| compound | symmetry | case | theory | electronic DOS in a window of about ±0.4 eV centered on the Fermi energy [states/eV per atom] |
|---|---|---|---|---|
| Ti2Ni | Fd-3m | Ag substituting for Ni, 1 in 8 | MS1 | 1.158 |